Calculated properties

polar orthorhombic (Pca21) Hf0.5Zr0.5O2 with Mn on 3.12% of the cation sites and compensating vacancies on 1.56% of the O sites, stress-free, one quasi-random Zr16Hf15MnO63 cell by r2SCAN+rVV10 (remark: not checked against measurements) → polycrystalline bulk modulus in the Hill approximation 214 GPa, Hill shear modulus, G$_H$ 107 GPa
polar orthorhombic (Pca2_1) ZrO$_2$, Al on 6.25% of cation sites, Gd on 6.25% of cation sites, compensating O vacancies on 3.12% of O sites, zero pressure, one Zr$_{28}$Al$_2$Gd$_2$O$_{62}$ SQS by GGA-PBEsol (remark: not checked against measurements; a more distorted form of the stress-free polar phase is lower) → polycrystalline bulk modulus in the Hill approximation 183 GPa, Hill shear modulus, G$_H$ 80 GPa
polar orthorhombic (Pca21) ZrO$_2$ with Er on 12.5% of the cation sites and compensating vacancies on 3.12% of the O sites, zero pressure, one Zr$_{28}$Er$_4$O$_{62}$ SQS by r²SCAN (remark: not checked against measurements; a more distorted form of the stress-free polar phase is lower) → polycrystalline bulk modulus in the Hill approximation 202 GPa, Hill shear modulus, G$_H$ 90 GPa
polar orthorhombic (Pca21) Hf$_{0.5}$Zr$_{0.5}$O$_2$ with Ho on 6.25% of the cation sites and compensating vacancies on 1.56% of the O sites, zero pressure, one Hf$_{15}$Zr$_{15}$Ho$_2$O$_{63}$ SQS by r2SCAN+rVV10 (remark: not checked against measurements) → polycrystalline bulk modulus in the Hill approximation 214 GPa, Hill shear modulus, G$_H$ 105 GPa
Hf$_{0.5}$Zr$_{0.5}$O$_2$ in the tetragonal P42/nmc phase with 3.12% scandium and 3.12% tantalum substitution on the cation sublattice, zero pressure, one Hf$_{15}$Zr$_{15}$ScTaO$_{64}$ SQS by r2SCAN+rVV10 (remark: not checked against measurements) → polycrystalline bulk modulus in the Hill approximation 198 GPa, Hill shear modulus, G$_H$ 67 GPa
tetragonal (P42/nmc) HfO2 with Yb on 18.8% of the cation sites and compensating vacancies on 4.69% of the O sites, stress-free, one quasi-random Hf26Yb6O61 cell by r2SCAN+rVV10 (remark: not checked against measurements; the tetragonal cell is distorted, and is tetragonal only on average; nearer to cubic than to tetragonal) → polycrystalline bulk modulus in the Hill approximation 215 GPa, Hill shear modulus, G$_H$ 81 GPa
polar orthorhombic (Pca21) Hf$_{0.5}$Zr$_{0.5}$O$_2$ with Y on 12.5% of the cation sites and W on 6.25% of the cation sites, zero pressure, one Hf$_{13}$Zr$_{13}$Y$_4$W$_2$O$_{64}$ SQS by r2SCAN+rVV10 (remark: not checked against measurements) → polycrystalline bulk modulus in the Hill approximation 191 GPa, Hill shear modulus, G$_H$ 100 GPa
Nb,N-codoped polar orthorhombic ZrO$_2$ (Pca2₁) with Nb on 6.25% of cation sites and N on 3.12% of anion sites, zero pressure, one Zr$_{30}$Nb$_2$O$_{62}$N$_2$ SQS by GGA-PBEsol (remark: not checked against measurements) → polycrystalline bulk modulus in the Hill approximation 205 GPa, Hill shear modulus, G$_H$ 103 GPa
polar orthorhombic (Pca21) HfO$_2$ with Lu on 18.8% of the cation sites and compensating vacancies on 4.69% of the O sites, zero pressure, one Hf$_{26}$Lu$_6$O$_{61}$ SQS by HSE (remark: not checked against measurements; the polar phase is strongly distorted; a more distorted form of the stress-free polar phase is lower) → polycrystalline bulk modulus in the Hill approximation 202 GPa, Hill shear modulus, G$_H$ 88 GPa
polar orthorhombic (Pca21) ZrO2 with N on 3.12% of the anion sites and compensating vacancies on 1.56% of the O sites, stress-free, Zr32O61N2 cell by HSE (remark: not checked against measurements) → polycrystalline bulk modulus in the Hill approximation 213 GPa, Hill shear modulus, G$_H$ 105 GPa
polar orthorhombic (Pca21) Hf0.5Zr0.5O2 with Gd on 12.5% of the cation sites and compensating vacancies on 3.12% of the O sites, stress-free, one quasi-random Hf14Zr14Gd4O62 cell by r²SCAN (remark: not checked against measurements) → polycrystalline bulk modulus in the Hill approximation 199 GPa, Hill shear modulus, G$_H$ 87 GPa
polar orthorhombic (Pca21) ZrO$_2$ with Ba on 3.12% of the cation sites and Ta on 6.25% of the cation sites, zero pressure, one Zr$_{29}$Ta$_2$BaO$_{64}$ SQS by GGA-PBEsol (remark: not checked against measurements) → polycrystalline bulk modulus in the Hill approximation 193 GPa, Hill shear modulus, G$_H$ 97 GPa